{"formula": "CoSi/GaSb(110) interface", "xc": "r2SCAN", "interface energy E_int [J/m²]": 1.67}
{"formula": "Y3Ge5/BeTe(110) interface", "xc": "r2SCAN", "interface energy E_int [J/m²]": -0.358}